Simulation summary

According to r²SCAN with HSE06 band edges, a Be(B) center in B10H4K4O19 (space group C2/c, no. 15) (site 8f at 0.04 0.34 0.83) (remark: further charges may be stable) has a number of unpaired electrons (q = 0) of 1 and a number of unpaired electrons (q = -1) of 0.00.
According to HSE06, a random alloy of Bi1.429Sb2.571GeTe7 (space group P-3m1) has a computed band gap bowing parameter of -0.04 eV.
According to r2SCAN, hexagonal GdInO3(10-10) (O-terminated, with GdInO, O and GdInO3 beneath) has a surface energy of 1.19 J m-2.
According to r²SCAN with HSE06 band edges, a N(Ga) center in Al3GaN4 (space group P-43m, no. 215) has a PL FWHM (300 K, electron capture, initial charge +1) of 0.65 eV.
According to r²SCAN with HSE06 band edges, a Dy atom occupying a Ru lattice site in Ru$_3$Al$_2$Si$_3$ (space group P-1) (2i Wyckoff site with reduced coordinates (0.04, 0.29, 0.42)) has a zero-phonon transition energy for hole capture by the q = -1 defect of 0.30 eV, a reorganisation energy λ for hole capture by a centre of charge -1 of 0.09 eV, a PL band maximum ħω_max for radiative capture of a VBM hole in charge state -1 of 0.21 eV and a PL FWHM (300 K, hole capture, initial charge -1) of 0.16 eV.
According to r2SCAN, BeSe2Zn(110) (space group Pna21, no. 33) (ZnSe-terminated, with ZnSe beneath and, on the other side, Zn-terminated, with Se beneath) has a mean E_surf of 0.44 J m-2 and a tensile surface stress averaged over both faces and all in-plane directions of 0.2 N/m.
According to r²SCAN with HSE06 band edges, a Mn(Sr) center in delta′-O3SiSr (site 4e at 0.26 0.59 0.34) (remark: further charges may be stable) has a PL FWHM (300 K, electron capture, initial charge +1) of 0.86 eV.
According to r2SCAN, P2PtSi3 (space group P1, no. 1) has a NN Si–P separation of 2.24 Å, a closest Si–Si contact distance of 2.35 Å and a NN Pt–Si separation of 2.37 Å.